Calculated properties

Formula; Symmetry; Method; Magnetic moment [μB per atom]
cubic Th3HgC; Pm-3m, #221; r2SCAN; 0.00
orthorhombic PbSbF5; Imm2, #44; r²SCAN+rVV10; 0.00